First-principles data

When Rb3PmF6 (P21/c) is calculated with r²SCAN, the nearest neighbours (Pm–F) is 2.26 Å and the nearest neighbours (Rb–F) is 2.72 Å.
When SrBiPuO6 (#163) is calculated with r²SCAN, the nearest neighbours (Pu–O) is 2.01 Å, the nearest neighbours (Bi–O) is 2.34 Å and the nearest neighbours (Sr–O) is 2.56 Å.
We ran r²SCAN+rVV10 on Ca3Sb4 (#43) and found that its nearest neighbours (Sb–Sb) is 2.92 Å and its nearest neighbours (Ca–Sb) is 3.18 Å.
When Ni6Pt5Ga (#71) is calculated with r²SCAN, the nearest neighbours (Ni–Pt) is 2.57 Å and the nearest neighbours (Pt–Ga) is 2.60 Å.
We ran r²SCAN on ZnGaON (#1) and found that its nearest neighbours (Ga–N) is 1.86 Å, its nearest neighbours (Ga–O) is 1.88 Å, its nearest neighbours (Zn–N) is 1.92 Å and its nearest neighbours (Zn–O) is 1.92 Å.
When PrFe4As12 (#204) is calculated with r²SCAN, the nearest neighbours (Fe–As) is 2.35 Å and the nearest neighbours (Pr–As) is 3.13 Å.
We ran r²SCAN+rVV10 on C26H30N2NiO4P2S4 (#2) and found that its nearest neighbours (H–C) is 1.08 Å, its nearest neighbours (N–C) is 1.34 Å, its nearest neighbours (C–O) is 1.35 Å, its nearest neighbours (C–C) is 1.38 Å, its nearest neighbours (P–O) is 1.61 Å and its nearest neighbours (P–S) is 1.99 Å.
When Rb2NaLuI6 (#225) is calculated with r²SCAN+rVV10, the nearest neighbours (Lu–I) is 2.94 Å, the nearest neighbours (Na–I) is 3.05 Å and the nearest neighbours (Rb–I) is 4.23 Å.
When Ra3SeO6 (#148) is calculated with r²SCAN, the nearest neighbours (Se–O) is 1.82 Å and the nearest neighbours (Ra–O) is 2.58 Å.
When FrCoP (C2/m) is calculated with r²SCAN+rVV10, the nearest neighbours (Co–P) is 2.18 Å and the nearest neighbours (Fr–P) is 3.47 Å.
We ran r²SCAN+rVV10 on C17H12O5 (#4) and found that its nearest neighbours (C–H) is 1.08 Å, its nearest neighbours (C–O) is 1.24 Å and its nearest neighbours (C–C) is 1.35 Å.
When LaYIn3 (#63) is calculated with r²SCAN, the nearest neighbours (In–In) is 2.83 Å, the nearest neighbours (Y–In) is 3.19 Å and the nearest neighbours (La–In) is 3.43 Å.